Task: estimate the ωB97X-D3(BJ) (ωB97X-V for some structures) result for the gas-phase oxidative addition Ru(PhEt) + H2S → RuH(PhEt)(SH) (PhEt: ethylbenzene).
Answer: entropy of reaction at 298 K and 1 bar -167.7 J/(mol K) and zero-point energy correction to the reaction enthalpy 13.5 kJ mol⁻¹

Task: estimate the ωB97X-D3(BJ) result for the gas-phase reaction Al(CH3)3 + Si(OH)2(OSiH3)2 → Al(OSi(OH)(OSiH3)2)(CH3)2 + CH4 (second reactant: a molecular model of a geminal silanol; surface modeled: silica) (remark: the new group bends back onto the metal, which a surface may not allow).
Answer: entropy of reaction at 298 K and 1 bar -57.1 J/(mol K) and zero-point energy correction to the reaction enthalpy 4.9 kJ mol⁻¹

Q: What does ωB97X-D3(BJ) give for the gas-phase silylation NbH3Cp2 + SiH4 → NbH2(SiH3)Cp2 + H2?
A: The entropy of reaction at 298 K and 1 bar is -32.8 J/(mol K) and the zero-point energy correction to the reaction enthalpy is -6.3 kJ mol⁻¹.

Q: What does ωB97X-D3(BJ) give for the gas-phase ligand exchange ScCp2Cl + Zn(C2H5)2 → Sc(C2H5)Cp2 + Zn(C2H5)Cl?
A: The entropy of reaction at 298 K and 1 bar is -21.7 J/(mol K) and the zero-point energy correction to the reaction enthalpy is -0.8 kJ mol⁻¹.